Computed values

alpha-cristobalite SiO2 (101) surface carrying 4.9 × 10¹⁴ single silanols/cm², band of the bend of OH bonded to Si (mixed with the Si-O stretch of OH bonded to Si; the lower in wavenumber of 2 such; one mode per cell) at the reacting site after the step Hf-O-H* + SiCl4 → Hf-O-SiCl3* + HCl (earlier: HfCl4 binds at O-H and loses Cl as HCl, then H2O replaces the grafted group's Cl with OH, releasing HCl (three times)), cell area 1.6 nm² by r²SCAN+rVV10 (remark: such values missed their lab check in r2SCAN+rVV10; the product may have lower forms) -> ω_harm 888 cm⁻¹
Si(100)-(2×1), with one H on each dimer atom, band of the antisymmetric Mo-O stretch of O bonded to Mo (one mode per cell) at the reacting site after the step Si-H* + MoO2Cl2 → Si-MoO2Cl* + HCl, 1.2 nm² cell by rev-vdW-DF2 (remark: the product may have lower forms) -> ω_harm 939 cm⁻¹
β-Si3N4 (space group P63/m), C on Si's site next to P on Si's site, charge -3, C1 symmetry, local vibrational mode: the 5th highest of 5 found about its light atoms, in a phonon gap by r2SCAN (remark: its lab check passed, but had no case like this; the defect has a further local mode, which wasn't calculated; further local modes may be missing; may lie within the host's longitudinal optical band) -> harmonic vibrational wavenumber 759 cm⁻¹, ω_harm (¹²C → ¹³C at the defect's C) 755 cm⁻¹